Within HSE06, perovskite KZnF3 (space group Pm-3m) is found to have a magnetization M of 0.00 Bohr magnetons per atom.
Within r²SCAN, Ge3 Lu8 Mn1 O20 (space group #1) (remark: the magnetic order is undecided) is found to have a magnetization M of 0.09 Bohr magnetons per atom.
Ca24Hf3IrO32 (space group Pm-3m) was studied in r²SCAN (remark: the magnetic order is undecided), where its magnetization M equals 0.02 Bohr magnetons per atom.
Cu1 Hf36 P17 Sn18 (space group #164) was studied in r²SCAN, where its magnetization M equals 0.00 Bohr magnetons per atom.
As1 Hf2 Te2 (space group #166) was studied in r2SCAN+rVV10, where its magnetization M equals 0.00 Bohr magnetons per atom.
Within r²SCAN, Co2 Mn1 Y2 (space group #64) is found to have a magnetization M of 1.09 Bohr magnetons per atom.
Within r²SCAN, Hf1 O5 Sc2 (space group #36) is found to have a magnetization M of 0.00 Bohr magnetons per atom.
Within r²SCAN, C4 Fe1 Tb2 (space group #72) (remark: 4f moments left out) is found to have a magnetization M of 0.00 Bohr magnetons per atom.
Cu1 La1 O1 Se1 (space group #129) was studied in HSE06, where its magnetization M equals 0.00 Bohr magnetons per atom.
Within r2SCAN+rVV10, MnTa2Se6 (space group C2/m) (remark: the magnetic order is undecided) is found to have a magnetization M of 0.44 Bohr magnetons per atom.
Pd5 Te2 (space group #12) was studied in r2SCAN+rVV10, where its magnetization M equals 0.00 Bohr magnetons per atom.
Within r2SCAN+rVV10, Cd12 Pd1 Te16 Zn3 (space group #121) is found to have a magnetization M of 0.00 Bohr magnetons per atom.
KCdSb (space group P4/nmm) was studied in r2SCAN+rVV10, where its magnetization M equals 0.00 Bohr magnetons per atom.
Within r²SCAN, Mg6 Ni1 O8 (space group #65) is found to have a magnetization M of 0.00 Bohr magnetons per atom.
Ge1 O5 Sr1 Ti1 (space group #14) was studied in HSE06, where its magnetization M equals 0.00 Bohr magnetons per atom.
Within HSE06, Nb1 O4 Sc1 (space group #14) is found to have a magnetization M of 0.00 Bohr magnetons per atom.